First-principles data

Sn substituting for Si in zinc blende GeSi [F-43m] (ordered model, neutral) was studied in r²SCAN + T-matrix and Boltzmann transport (remark: this method missed its lab check; the real, disordered material conducts heat much less well), where its lattice thermal conductivity at 300 K (1e17 defects/cm³) equals 127 W/(m K), its lattice thermal conductivity at 300 K (1e18 defects/cm³) equals 121 W/(m K), its lattice thermal conductivity at 300 K (1e19 defects/cm³) equals 96.1 W/(m K), its lattice thermal conductivity at 300 K (1e20 defects/cm³) equals 52.1 W/(m K) and its lattice thermal conductivity at 300 K (1e21 defects/cm³) equals 20.2 W/(m K). H on O's site in α-Al2O3 [R-3c] (charge +1, no free-carrier scattering, 1e20 defects/cm³, averaged over directions) was studied in PBEsol (partly with r²SCAN force constants) + T-matrix and Boltzmann transport (remark: the same calculation in r2SCAN missed its lab check on dopants that give free carriers; the defect's scattering is probably a little low), where its lattice thermal conductivity at 300 K (with only the defect's force-constant change) equals 32.5 W/(m K). K on Si's site in 3C-SiC [F-43m] (charge +1, 2 unpaired electrons, no free-carrier scattering, 1e20 defects/cm³) was studied in PBEsol (partly with r²SCAN force constants) + T-matrix and Boltzmann transport (remark: the same calculation in r2SCAN missed its lab check on dopants that give free carriers; the defect's scattering is probably a little low; leaves out scattering by the defect's spin or reorientation; may not be converged in the phonon mesh), where its lattice thermal conductivity at 300 K (free paths limited by boundaries to 20 nm) equals 28.0 W/(m K), its lattice thermal conductivity at 300 K (free paths limited by boundaries to 100 nm) equals 58.0 W/(m K) and its lattice thermal conductivity at 300 K (free paths limited by boundaries to 1000 nm) equals 89.1 W/(m K). Within HSE06 (partly with r²SCAN force constants) + T-matrix and Boltzmann transport, Te substituting for As in zinc blende AsGa [F-43m] (charge +1, no free-carrier scattering) (remark: the same calculation in r2SCAN missed its lab check on dopants that give free carriers; the defect's scattering is probably a little low) is found to have a lattice thermal conductivity at 300 K (1e17 defects/cm³) of 46.2 W/(m K), a lattice thermal conductivity at 300 K (1e18 defects/cm³) of 46.0 W/(m K), a lattice thermal conductivity at 300 K (1e19 defects/cm³) of 44.3 W/(m K), a lattice thermal conductivity at 300 K (1e20 defects/cm³) of 34.5 W/(m K) and a lattice thermal conductivity at 300 K (1e21 defects/cm³) of 16.9 W/(m K). Within r²SCAN + T-matrix and Boltzmann transport, oxygen vacancies in monoclinic O2Zr [P21/c] (fourfold O site, charge +2, no free-carrier scattering, averaged over directions) (remark: this method missed its lab check on dopants that give free carriers; the defect's scattering is probably a little low; the host's anharmonic force constants fit less well than usual; a lower structure may have been missed; this charge state may not be the stable one) is found to have a lattice thermal conductivity at 300 K (1e17 defects/cm³) of 10.8 W/(m K), a lattice thermal conductivity at 300 K (1e18 defects/cm³) of 10.7 W/(m K), a lattice thermal conductivity at 300 K (1e19 defects/cm³) of 10.5 W/(m K), a lattice thermal conductivity at 300 K (1e20 defects/cm³) of 8.99 W/(m K) and a lattice thermal conductivity at 300 K (1e21 defects/cm³) of 5.17 W/(m K). Within PBEsol (partly with r²SCAN force constants) + T-matrix and Boltzmann transport, Te substituting for P in ZB InP (charge +1, no free-carrier scattering) (remark: the same calculation in r2SCAN missed its lab check on dopants that give free carriers; the defect's scattering is probably a little low) is found to have a lattice thermal conductivity at 300 K (1e17 defects/cm³) of 50.8 W/(m K), a lattice thermal conductivity at 300 K (1e18 defects/cm³) of 48.0 W/(m K), a lattice thermal conductivity at 300 K (1e19 defects/cm³) of 37.1 W/(m K), a lattice thermal conductivity at 300 K (1e20 defects/cm³) of 21.7 W/(m K) and a lattice thermal conductivity at 300 K (1e21 defects/cm³) of 9.86 W/(m K). Within PBEsol (partly with r²SCAN force constants) + T-matrix and Boltzmann transport, Ge substituting for Al in wurtzite AlN (charge +1, no free-carrier scattering, 1e20 defects/cm³, averaged over directions) (remark: the same calculation in r2SCAN missed its lab check on dopants that give free carriers) is found to have a lattice thermal conductivity at 300 K (with only the defect's mass change) of 171 W/(m K). Li substituting for In in GaInO4Zn [R3m] (ordered model, charge -2, no free-carrier scattering, 1e20 defects/cm³, averaged over directions) was studied in r²SCAN + T-matrix and Boltzmann transport (remark: this method missed its lab check on dopants that give free carriers; the real, disordered material conducts heat much less well; rough, as an atom is too loosely held to be harmonic), where its lattice thermal conductivity at 300 K (with only the defect's mass change) equals 22.9 W/(m K). Within HSE06 (partly with r²SCAN force constants) + T-matrix and Boltzmann transport, a substitutional Mn impurity in diamond cubic Si (neutral, 3 unpaired electrons, 1e20 defects/cm³) (remark: the same calculation in r2SCAN missed its lab check; leaves out scattering by the defect's spin or reorientation; rough, as its electronic state depends on the k-points) is found to have a lattice thermal conductivity at 300 K (free paths limited by boundaries to 20 nm) of 12.1 W/(m K), a lattice thermal conductivity at 300 K (free paths limited by boundaries to 100 nm) of 20.7 W/(m K) and a lattice thermal conductivity at 300 K (free paths limited by boundaries to 1000 nm) of 27.3 W/(m K). Within HSE06 (partly with r²SCAN force constants) + T-matrix and Boltzmann transport, Ni substituting for Mg in MgO [Fm-3m] (neutral, 2 unpaired electrons, 1e20 defects/cm³) (remark: the same calculation in r2SCAN missed its lab check; leaves out scattering by the defect's spin or reorientation) is found to have a lattice thermal conductivity at 300 K (free paths limited by boundaries to 20 nm) of 18.3 W/(m K), a lattice thermal conductivity at 300 K (free paths limited by boundaries to 100 nm) of 28.9 W/(m K) and a lattice thermal conductivity at 300 K (free paths limited by boundaries to 1000 nm) of 38.5 W/(m K). Within PBEsol (partly with r²SCAN force constants) + T-matrix and Boltzmann transport, an O interstitial defect in BN [F-43m] (neutral, 1e20 defects/cm³) (remark: the same calculation in r2SCAN missed its lab check; from a small supercell, whose images affect the defect strongly) is found to have a lattice thermal conductivity at 300 K (with only the defect's force-constant change, as if it had no mass) of 483 W/(m K). Within PBEsol (partly with r²SCAN force constants) + T-matrix and Boltzmann transport, Cr substituting for Ga in wurtzite GaN [P63mc] (charge +1, 2 unpaired electrons, no free-carrier scattering, 1e20 defects/cm³) (remark: the same calculation in r2SCAN missed its lab check on dopants that give free carriers; the defect's scattering is probably a little low; leaves out scattering by the defect's spin or reorientation; the change in the bonds probably reaches beyond the atoms calculated; from a small supercell, whose images affect the defect strongly) is found to have a lattice thermal conductivity at 300 K (perpendicular to c) of 178 W/(m K) and a lattice thermal conductivity at 300 K (along c) of 173 W/(m K). Within HSE06 (partly with r²SCAN force constants) + T-matrix and Boltzmann transport, B substituting for Zn in wurtzite OZn (charge +1, no free-carrier scattering, 1e20 defects/cm³, averaged over directions) (remark: the same calculation in r2SCAN missed its lab check on dopants that give free carriers; the defect's scattering is probably a little low) is found to have a lattice thermal conductivity at 300 K (free paths limited by boundaries to 20 nm) of 9.04 W/(m K), a lattice thermal conductivity at 300 K (free paths limited by boundaries to 100 nm) of 16.9 W/(m K) and a lattice thermal conductivity at 300 K (free paths limited by boundaries to 1000 nm) of 28.4 W/(m K). Within PBEsol (partly with r²SCAN force constants) + T-matrix and Boltzmann transport, C substituting for Sn in tetragonal rutile O2Sn (neutral, C relaxed off the site, like an interstitial beside a vacancy, 1e20 defects/cm³, averaged over directions) (remark: the same calculation in r2SCAN missed its lab check) is found to have a lattice thermal conductivity at 300 K (free paths limited by boundaries to 20 nm) of 7.48 W/(m K), a lattice thermal conductivity at 300 K (free paths limited by boundaries to 100 nm) of 11.2 W/(m K) and a lattice thermal conductivity at 300 K (free paths limited by boundaries to 1000 nm) of 15.6 W/(m K). Within PBEsol (partly with r²SCAN force constants) + T-matrix and Boltzmann transport, Si substituting for Sb in AlSb [F-43m] (charge -1, no free-carrier scattering, 1e20 defects/cm³) (remark: the same calculation in r2SCAN missed its lab check on dopants that give free carriers) is found to have a lattice thermal conductivity at 300 K (with only the defect's mass change) of 27.7 W/(m K). C substituting for Si in β-N4Si3 [P63/m] (neutral, 1e20 defects/cm³, averaged over directions) was studied in HSE06 (partly with r²SCAN force constants) + T-matrix and Boltzmann transport (remark: the same calculation in r2SCAN missed its lab check; this method makes the pure crystal's conductivity far too high), where its lattice thermal conductivity at 300 K (free paths limited by boundaries to 20 nm) equals 21.5 W/(m K), its lattice thermal conductivity at 300 K (free paths limited by boundaries to 100 nm) equals 51.0 W/(m K) and its lattice thermal conductivity at 300 K (free paths limited by boundaries to 1000 nm) equals 105 W/(m K). A N interstitial defect in cubic diamond (C) (charge +1, no free-carrier scattering) was studied in r²SCAN + T-matrix and Boltzmann transport (remark: this method missed its lab check on dopants that give free carriers), where its lattice thermal conductivity at 300 K (1e17 defects/cm³) equals 2310 W/(m K), its lattice thermal conductivity at 300 K (1e18 defects/cm³) equals 2110 W/(m K), its lattice thermal conductivity at 300 K (1e19 defects/cm³) equals 1360 W/(m K) and its lattice thermal conductivity at 300 K (1e20 defects/cm³) equals 473 W/(m K). Within PBEsol (partly with r²SCAN force constants) + T-matrix and Boltzmann transport, H substituting for As in cubic AsB [F-43m] (neutral, H relaxed off the site) (remark: the same calculation in r2SCAN missed its lab check; from a small supercell, whose images affect the defect strongly) is found to have a lattice thermal conductivity at 300 K (1e17 defects/cm³) of 1220 W/(m K), a lattice thermal conductivity at 300 K (1e18 defects/cm³) of 958 W/(m K), a lattice thermal conductivity at 300 K (1e19 defects/cm³) of 364 W/(m K) and a lattice thermal conductivity at 300 K (1e20 defects/cm³) of 98.5 W/(m K). Within PBEsol (partly with r²SCAN force constants) + T-matrix and Boltzmann transport, F on O's site in wurtzite BeO [P63mc] (charge +1, no free-carrier scattering, 1e20 defects/cm³, averaged over directions) (remark: the same calculation in r2SCAN missed its lab check on dopants that give free carriers) is found to have a lattice thermal conductivity at 300 K (with only the defect's mass change) of 361 W/(m K). N substituting for P in zinc blende GaP [F-43m] (neutral) was studied in r²SCAN + T-matrix and Boltzmann transport (remark: this method missed its lab check), where its lattice thermal conductivity at 300 K (1e17 defects/cm³) equals 104 W/(m K), its lattice thermal conductivity at 300 K (1e18 defects/cm³) equals 103 W/(m K), its lattice thermal conductivity at 300 K (1e19 defects/cm³) equals 100 W/(m K), its lattice thermal conductivity at 300 K (1e20 defects/cm³) equals 79.7 W/(m K) and its lattice thermal conductivity at 300 K (1e21 defects/cm³) equals 40.7 W/(m K). Sn on In's site in bixbyite In2O3 [Ia-3] (S6-symmetric In site, charge +1, no free-carrier scattering, 1e20 defects/cm³) was studied in HSE06 (partly with r²SCAN force constants) + T-matrix and Boltzmann transport (remark: the same calculation in r2SCAN missed its lab check on dopants that give free carriers; the defect's scattering is probably a little low), where its lattice thermal conductivity at 300 K (free paths limited by boundaries to 20 nm) equals 3.75 W/(m K), its lattice thermal conductivity at 300 K (free paths limited by boundaries to 100 nm) equals 6.19 W/(m K) and its lattice thermal conductivity at 300 K (free paths limited by boundaries to 1000 nm) equals 10.2 W/(m K). Within r²SCAN + T-matrix and Boltzmann transport, S substituting for P in c-BP (charge +1, no free-carrier scattering, 1e20 defects/cm³) (remark: this method missed its lab check on dopants that give free carriers) is found to have a lattice thermal conductivity at 300 K (with only the defect's mass change) of 472 W/(m K) and a lattice thermal conductivity at 300 K (with only the defect's force-constant change) of 452 W/(m K). Ca substituting for Ga in monoclinic Ga2O3 (octahedral Ga site, charge -1, no free-carrier scattering, 1e20 defects/cm³, averaged over directions) was studied in HSE06 (partly with r²SCAN force constants) + T-matrix and Boltzmann transport (remark: the same calculation in r2SCAN missed its lab check on dopants that give free carriers), where its lattice thermal conductivity at 300 K (with only the defect's mass change) equals 16.0 W/(m K). Within r²SCAN + T-matrix and Boltzmann transport, interstitial Si in zinc-blende AlAs [F-43m] (charge +2, no free-carrier scattering) (remark: this method missed its lab check on dopants that give free carriers; the defect's scattering is probably a little low) is found to have a lattice thermal conductivity at 300 K (1e17 defects/cm³) of 99.8 W/(m K), a lattice thermal conductivity at 300 K (1e18 defects/cm³) of 94.1 W/(m K), a lattice thermal conductivity at 300 K (1e19 defects/cm³) of 68.2 W/(m K), a lattice thermal conductivity at 300 K (1e20 defects/cm³) of 28.0 W/(m K) and a lattice thermal conductivity at 300 K (1e21 defects/cm³) of 10.0 W/(m K).